DFT results

At the r2SCAN+rVV10 level, the reaction O-H* + HfCp(OMe)3 → O-Hf(C5H5)(OMe)2* + MeOH (HfCp(OMe)3 = (cyclopentadienyl)trimethoxohafnium) at a full inhibitor layer of butanethiol (bound by BuSH + OH* → C4H9S* + H2O; 3.3 per nm²), less one molecule per cell, on amorphous HfO$_2$ with 6.7 OH per 100 Å² of surface (1.19 nm² of surface per supercell) (remark: one patch of a glass that a learned potential made) shows a shorter reacting H-O distance at the transition state of 1.20 angstrom, a d$_{long}$(H-O) of the reacting pairs at the TS of 1.21 angstrom, a shorter reacting Hf-O distance at the transition state of 2.14 angstrom and a d$_{long}$(Hf-O) of the reacting pairs at the TS of 2.17 angstrom.

According to r2SCAN+rVV10, the reaction Si(OH)(OtBu)3 → C12H27O4Si* + H* (by O-H scission; Si(OH)(OtBu)3 = tris(tert-butoxy)(hydroxy)silane) at a full inhibitor layer of (dimethylamino)trimethylsilane (bound by SiMe3(NMe2) + H* → SiC3H9* + C2H7N; 2.8 per nm²), less one molecule per cell, on amorphous SiO$_2$ with 4.1 OH per 100 Å² of surface (1.45 nm² of surface per supercell) (remark: one patch of a glass that a learned potential made; the slab has a lower form) has a shorter reacting H-O distance at the transition state of 1.18 angstrom, a d$_{long}$(H-O) of the reacting pairs at the TS of 1.21 angstrom, a shorter reacting O-Si distance at the transition state of 1.84 angstrom and a d$_{long}$(O-Si) of the reacting pairs at the TS of 1.86 angstrom.